First-principles data

Calculations on the dissociation of adsorbed CH3CH(CH3)OH into adsorbed CH3CH(CH2)OH and H on Br-precovered Mo(110) (5.3 Br atoms per nm²) (supercell area of 1.12 nm²) with harmonic transition-state theory on optB88-vdW//rev-vdW-DF2 (remark: the same calculation in rev-vdW-DF2 missed its lab check on clean surfaces' barriers; any barrier to entering the layer is left out; may be too fast, as any rise to the separated fragments isn't counted) yield a common logarithm of the reaction probability per surface collision from the gas phase at 300 °C, layer blocking not included of -5.1.
Calculations on the reaction RuCp2* → Ru(cyclo[CCHCHCHCH])(Cp)* + H* on Ru(0001) precovered with 3.8 CO per nm² (1.59 nm² cell) with harmonic transition-state theory on RPBE//rev-vdW-DF2 (remark: any barrier to entering the layer is left out; may be too fast, as any rise to the separated fragments isn't counted) yield a common logarithm of the reaction probability per surface collision from the gas phase at 300 °C, layer blocking not included of -8.8.
With harmonic transition-state theory on rev-vdW-DF2, we obtain for acetylacetonate loss Ir(acac)(CO)2* → Ir(CO)2* + acac* over Ir(211) carrying a preadsorbed H layer of 5.5 per nm² (1.82 nm² cell, acac: acetylacetonate) (remark: this method missed its lab check on clean surfaces' barriers; may be too fast, as any rise to the separated fragments isn't counted) a common logarithm of the reaction probability per surface collision from the gas phase at 300 °C, layer blocking not included of 0.0.